We ran vdW-DF3-opt1 on CaNbNO2 in I4cm (remark: doubtful) and found that its me* is 0.57 m_e.
We ran PBEsol on HgMg4Se2Te3 in R3m and found that its me* is 0.11 m_e.
We ran r2SCAN on KNa3Te2 in P-4m2 and found that its me* is 0.26 m_e.
We ran r²SCAN+D4 on Cd7S4Se3 in Imm2 and found that its me* is 0.13 m_e.
When Ga2Si2O7 in C2/m is calculated with TASK, the me* is 0.45 m_e.
When K3SeO4H in P-43m is calculated with SG4 (remark: doubtful), the me* is 4.02 m_e.
We ran PBEsol on Na4H4TeSSe2 in Cm and found that its me* is 0.28 m_e.
We ran r2SCAN on Na3AuSe2 in R-3c and found that its me* is 0.35 m_e.
We ran r2SCAN on BaYAuTe3 in P21/m and found that its me* is 0.39 m_e.
We ran r2SCAN on SrLa2ZnO5 in I4/mcm and found that its me* is 0.91 m_e.
We ran r²SCAN+D3(BJ)-ATM on Y3Si2N3O4 in I-4m2 and found that its me* is 0.45 m_e.
We ran r2SCAN on Mg4SiGeO8 in P3m1 and found that its me* is 0.43 m_e.
We ran r2SCAN on Cs2CaSe2 in Ibam and found that its me* is 0.33 m_e.
When Al4BP5 in R3m is calculated with r²SCAN+D3(BJ)-ATM, the me* is 0.22 m_e.
When AgIn2SbTe2 in I-4m2 is calculated with HSE06, the me* is 0.05 m_e.
We ran r2SCAN on InAsO4 in I-4 and found that its me* is 0.50 m_e.
We ran PBEsol on Ba2GaSbO6 in Fm-3m and found that its me* is 0.13 m_e.
When Ba4Se2BrCl3 in Cm is calculated with PBEsol (remark: doubtful), the me* is 0.60 m_e.
We ran AM05 on half-Heusler TiCoSb in F-43m (+1.5% biaxial strain in the (001) plane, other dimensions held) (remark: doubtful) and found that its me* is 2.25 m_e.
When CaSn2Te3 in P-3m1 is calculated with PBEsol, the me* is 0.15 m_e.
When Rb4GaBr5 in I4 is calculated with r2SCAN, the me* is 0.74 m_e.
When LiKSO4 in I-4 is calculated with LDA, the me* is 0.62 m_e.
When In2B2O4SeS in Cm is calculated with LDA, the me* is 0.35 m_e.
When Mg4ZnO5 in I4/m is calculated with PBEsol, the me* is 0.32 m_e.
When TiSi2C3 in Imm2 is calculated with PBEsol, the me* is 0.37 m_e.
When ZnSiN2 in R3m is calculated with optB88-vdW, the me* is 0.23 m_e.
We ran sX-LDA on Na2AlF5 in P4/mmm and found that its me* is 0.61 m_e.
When NaK2Br3 in I4/mmm is calculated with LDA, the me* is 0.35 m_e.
We ran PBEsol+D3 on LiLaTe2 in R-3m and found that its me* is 0.33 m_e.
We ran r2SCAN on LiRb2TeF in P4/mmm and found that its me* is 0.35 m_e.
When SrMgOTe in P63mc is calculated with PBEsol, the me* is 0.27 m_e.
When CaMgSe2 in R3m is calculated with AM05, the me* is 0.95 m_e.